The band of the Si-Cl stretch of Cl bonded to Si (mixed with the Si-Si stretch of Si bonded to three Cl and Si; one mode per cell) at the reacting site after the step Si-H* + SiCl4 → Si-SiCl3* + HCl on Si(100)-(2×1), with one H on each dimer atom (1.2 nm² cell) was studied in PBEsol (remark: not checked against measurements; the product may have lower forms; rough, from few k-points), where its IR intensity per cell summed over both in-plane directions equals 13 km/mol.